Crystal	Case	Theory	Remark	Result
clean Cu(111) surface	C atom (bonded to H and 2 C, and to Cu of the surface; one of 2 alike) of intact adsorbed tricarbonyl(1,3-cyclohexadiene)ruthenium, surface concentration Γ = 1.14 nm⁻²	RPBE ΔSCF on r2SCAN+rVV10 geometries	not checked against measurements; partly dissociated, with a bond stretched by over 18%; at best metastable, as a reacted form is lower	core-level C 1s binding-energy shift (relative to C bonded to H, 2 C and Ru in gaseous Ru(chd)(CO)3, a mean over 2 such atoms, after adding the adsorbate-free surface's work function) -2.07 eV
α-cristobalite SiO2(101) with 4.9 single silanols per nm²	C atom (in C8H21HfN2O; bonded to 2 H, N and C; one of 4 alike) of the adsorbed product of the step O-Hf(NEt2)3* + H2O → O-Hf(NEt2)2(OH)* + HNEt2 (earlier: Hf(NEt2)4 binds at O-H and loses NEt2 as HNEt2), coverage 0.61 per nm²	r2SCAN ΔSCF on r2SCAN+rVV10 geometries	not checked against measurements; the product may have lower forms	core-level C 1s binding-energy shift (relative to C bonded to 2 H, N and C in gaseous Hf(NEt2)4, a mean over 8 such atoms) -0.13 eV; initial-state part of the C 1s shift (relative to C bonded to 2 H, N and C in gaseous Hf(NEt2)4, a mean over 8 such atoms) 0.33 eV; final-state (screening) part of the C 1s shift (relative to C bonded to 2 H, N and C in gaseous Hf(NEt2)4, a mean over 8 such atoms) -0.46 eV
OH-terminated m-HfO₂(001) (7.6 bridging OH nm⁻²)	C atom (in C5HF6O2; bonded to O and 2 C; one of 2 alike) of reacted hexafluoroacetylacetone (enol) (split into C5HF6O2 (on Hf) and H (on O)), surface concentration Γ = 0.95 nm⁻²	HSE06 ΔSCF on r2SCAN+rVV10 geometries	not checked against measurements; other products may be lower; less sure, as electrons probably drifted into a level that the hole pulls down	core-level C 1s binding-energy shift (relative to C bonded to O and 2 C in gaseous Hhfac, a mean over 2 such atoms) -1.78 eV
bare, unpassivated amorphous InGaZnO₄	C atom (bonded to O and Co; C-O 1.16 Å, C-Co 1.72 Å) of intact adsorbed dicobalt hexacarbonyl tert-butylacetylene, surface concentration Γ = 0.86 nm⁻²	r2SCAN ΔSCF on r2SCAN+rVV10 geometries	not checked against measurements; one small patch, and a learned potential made the glass; less sure, as electrons probably drifted into a level that the hole pulls down	core-level C 1s binding-energy shift (relative to C bonded to O and Co in gaseous CCTBA, a mean over 6 such atoms) 0.06 eV; final-state (screening) part of the C 1s shift (relative to C bonded to O and Co in gaseous CCTBA, a mean over 6 such atoms) -1.31 eV